Calculated properties

PBE+D3 predicts that ordered Hg0.2Zn0.8Se0.1S0.5Te0.4 [R3m] (remark: doubtful: it includes the strain energy of another functional's geometry) has an alloy formation enthalpy from the R3m parent compounds HgZn4Se3Te2 and HgZn4S3Te2 of 2.729 meV per atom.